According to PET-OMat-S (machine-learned potential), rhombohedral AgPd4 (space group R-3m) has a volume per atom of 15.7 A^3/atom.